The band of the Al-N stretch of NH2 bonded to Al (2 modes per cell) at the reacting site before the step N-H* + SiMe3(NMe2) → N-SiMe3* + HNMe2 on saturated AlN(10-10) with one Al–NH2 bond per topmost Al and one N–H bond per topmost N (0.9 nm² per periodic cell) was studied in PBEsol (remark: not checked against measurements; rough, from few k-points), where its total in-plane IR intensity per cell (both components added) equals 40 km/mol. Within PBEsol, the band of the bend of CH bonded to two C and Ir (mixed with the rock of CH2 bonded to two C; the 7th highest in wavenumber of 8 such; one mode per cell) at the reacting site after the step O-H* + Ir(EtCp)(cod) → O-Ir(cod)* + EtCpH (cod = 1,5-cyclooctadiene) on hydroxylated α-cristobalite SiO2(101) (single silanols, 4.9 OH/nm²) (1.6 nm² per periodic cell) (remark: not checked against measurements; another conformer than in r2SCAN+rVV10; the product may have lower forms; rough, from few k-points) is found to have a total in-plane IR intensity per cell (both components added) of 25 km/mol. Within rev-vdW-DF2, the band of the C-C stretch of CH bonded to two C (mixed with the bend of CH bonded to two C; the 2nd highest in wavenumber of 3 such; one mode per cell) at the reacting site after the step Si-H* + CoCp2 → Si-C5H5* + CoH(C5H5) on (2×1)-reconstructed Si(100) surface with each dimer atom capped by a single H (1.2 nm² per periodic cell) (remark: not checked against measurements; the product may have lower forms) is found to have a per-cell infrared absorption intensity for light polarized normal to the surface of 1.1 km/mol. The band of the bend of NH bonded to two Si (mixed with the wag of NH2 bonded to Si; the lower in wavenumber of 2 such; one mode per cell) at the reacting site after the step N-H* + MoCl5 → N-MoCl4* + HCl on β-Si3N4(0001) with surface densities of 6.0 nm⁻² for NH2 and 6.0 nm⁻² for NH (1.5 nm² per periodic cell) was studied in r²SCAN+rVV10 (remark: not checked against measurements; other bonds also changed, which the equation doesn't show; the product may have lower forms; less sure, as it couples to atoms that were held), where its per-cell infrared absorption intensity for light polarized normal to the surface equals 1.9 km/mol. The band of the O-H stretch of OH bonded to two Al (one mode per cell) at the reacting site after the step O-H* + (O)2HfCl2* → (O)3HfCl* + HCl (earlier: HfCl4 binds at O-H and loses Cl as HCl, then the grafted group loses Cl as HCl to another O-H) on α-Al2O3(0001) (hydroxylated, bridging OH: 15.3 nm⁻²) (1.4 nm² per periodic cell) was studied in r²SCAN+rVV10 (remark: not checked against measurements; the product may have lower forms), where its per-cell infrared absorption intensity for light polarized normal to the surface equals 15 km/mol. The band of the in-plane vibration of H bonded to three Ru (the higher in wavenumber of 2 such; one mode per cell) at the reacting site before the step OMe* + H* → MeOH (earlier: MeOH dissociates at a bond to H) on clean (0001) surface of ruthenium (1.0 nm² per periodic cell) was studied in r²SCAN+rVV10 (remark: not checked against measurements), where its per-cell infrared absorption intensity for light polarized normal to the surface equals 0.2 km/mol. The band of the twist of CH2 bonded to C and Ru (mixed with the rock of CH2 bonded to C and Ru; the higher in wavenumber of 2 such; one mode per cell) at the reacting site after the step Ru(dmbd)(CO)3 → Ru(dmbd)(CO)2* + CO* (dmbd = 2,3-dimethylbutadiene) on clean (110) surface of molybdenum (1.1 nm² per periodic cell) was studied in r²SCAN+rVV10 (remark: not checked against measurements; the product may have lower forms), where its per-cell infrared absorption intensity for light polarized normal to the surface equals 0.4 km/mol. Within r²SCAN+rVV10, the band of the bend of OH bonded to Hf (one mode per cell) at the reacting site before the step O-H* + AlEt3 → O-AlEt2* + C2H6 on hydroxylated m-HfO2(-111) with 2.3 terminal and 2.3 bridging OH groups per nm² (1.3 nm² per periodic cell) (remark: not checked against measurements) is found to have a per-cell infrared absorption intensity for light polarized normal to the surface of 27 km/mol. The band of the bend of OH bonded to Ga and In (the 2nd highest in wavenumber of 3 such; one mode per cell) at the reacting site before the step O-H* + O-SiH2(NEt2)* → (O)2SiH2* + HNEt2 (earlier: SiH2(NEt2)2 binds at O-H and loses NEt2 as HNEt2) on a-InGaZnO4 (6.9 OH/nm²) (1.2 nm² per periodic cell) was studied in rev-vdW-DF2 (remark: not checked against measurements; one small patch, and a learned potential made the glass), where its per-cell infrared absorption intensity for light polarized normal to the surface equals 8.0 km/mol. Within r²SCAN+rVV10, the band of the rock of CH3 bonded to N (the 2nd highest in wavenumber of 3 such; one mode per cell) at the reacting site after the step SiMe3(NMe2) → SiMe3* + NMe2* on clean (110) surface of tungsten (1.1 nm² per periodic cell) (remark: not checked against measurements; the product may have lower forms) is found to have a per-cell infrared absorption intensity for light polarized normal to the surface of 0.0 km/mol.